DFT results

Task: estimate the DFT-r2SCAN result for a sulfur-on-oxygen substitution (S_O) (site 2 of 2) in CrO2 in #62 (6.25% S-doped).
Answer: cell parameter a 9.306 Å, b lattice parameter 2.920 Å, c 4.715 Å, average distance from the impurity site to the 3 nearest atoms 2.329 Å and lattice volume change on a per-atom basis 2.576 %